| formula | symmetry | theory | energy of mixing from Ni3Sn and Ni3Sb in the P63/mmc structure [meV/atom] |
|---|---|---|---|
| Ni6SnSb | P-6m2 | RPA@r2SCAN | 5.018 |